bare Ni(111) surface, ordered monolayer of the amine C18H39N (R-NH2 → RNH2*, R = octadecyl), 3.85 molecules per nm², 1 per cell by BEEF-vdW on rev-vdW-DF2 geometries (remark: not checked against measurements; uncertain by about 0.2 μB) => adsorption-induced change in the spin magnetic moment of the ferromagnetic slab -0.2 μB per molecule
beryllium telluride (space group F-43m), in tension along [110], other stresses relaxed by RPBE (remark: not checked against measurements) => nominal tensile strain at the stress maximum 25 %
H + RuH2(PF3)4 → H2 + RuH(PF3)4 (abstraction, gas phase) by PBE0-D3(BJ)//ωB97X-D3(BJ) (remark: the same calculation in ωB97M-V missed its lab check on transition metals' reaction enthalpies) => ΔrH(298 K) -108.7 kJ mol⁻¹
3C-gallium monophosphide, Si_{Ga}–Si_{Ga}, charge 0, Cs symmetry, atom: the defect's Si with the longer distance to its nearest P, with 4 P and 1 Si as neighbours by r²SCAN (remark: the structure may be metastable in r2SCAN) => on-site IFC along the stiffest principal axis (rest of the lattice fixed) 16.1 eV/Å², on-site force constant along the intermediate principal axis (all other atoms fixed) 15.7 eV/Å², on-site force constant along the softest direction (all other atoms fixed) 3.92 eV/Å²